{"formula": "orthorhombic perovskite SmFeO3", "xc": "r2SCAN+U", "mean free path at which the normalized cumulative κph reaches 0.5 at 600 K in r²SCAN+U BTE calculations [nm]": 24.1, "4-phonon to total scattering rate ratio τ_4ph⁻¹/τ_tot⁻¹ for heat-carrying modes (phonon BTE, r2SCAN+U, 600 K) [%]": 11.1}
{"formula": "Mg4Pt2GaGe", "sg": "P4/mmm", "xc": "DFT-r2SCAN", "incompressibility [GPa]": 95}
{"formula": "Cu5Si2", "sg": "Cmcm", "xc": "r2SCAN+rVV10", "E_f [eV per atom]": 0.0}
{"formula": "tetragonal TmCuMo2O8", "sg": "I-4", "xc": "DFT-r2SCAN", "E_f [eV per atom]": -2.3}
{"formula": "trigonal AlGeSe3", "sg": "P-31m", "xc": "r2SCAN+D4", "lowest optical phonon frequency at Γ [1/cm]": 86, "frequency of the highest optical mode at the Γ point (LO–TO splitting included) [1/cm]": 355, "out-of-plane static dielectric constant": 5.18}
{"formula": "Zr4TiN5", "sg": "I4/m", "xc": "DFT-r2SCAN", "relative spread of the superconducting gap over the Fermi surface (r2SCAN, with any SOC correction) [%]": 43, "clean-limit λL (r2SCAN, SOC-corrected where applicable) [nm]": 37, "ξ0 (clean limit, r2SCAN + any SOC correction) [nm]": 35, "λ × mean-squared phonon energy from r2SCAN (SOC correction included, if any) [meV²]": 1161, "Allen-Dynes logarithmic average frequency ωln (r2SCAN, any SOC correction included) [meV]": 24.2, "pair-breaking current density in the absence of defects [MA/cm²]": 216}
{"formula": "(010)-oriented orthorhombic TaAlB surface", "sg": "Cmcm", "xc": "DFT-r2SCAN", "γ_surf [J m-2]": 1.7}
{"formula": "CsTbS2", "sg": "P63/mmc", "xc": "DFT-r2SCAN", "volume [Å3/atom]": 29}